We ran r2SCAN ΔSCF on an In atom (neighbours O at 2.05, 2.09, 2.36 and 2.43 Å; H at 1.69 Å; nearest metal Ga at 3.12 Å; 1.69 Å from the defect) at an O vacancy holding two H (charge 0; as two H on metals; the missing O was bonded to 2 In and 1 Ga; nearest metals In at 2.0 Å, Ga at 2.0 Å, In at 2.9 Å, Ga at 3.6 Å and Ga at 3.9 Å) in amorphous-phase InGaZnO4 (remark: not checked against measurements; a learned potential made the glass; includes a lasting rearrangement of the glass) and found that its core-level In 3d binding-energy shift (relative to its element's mean in the defect-free film) is -0.22 eV.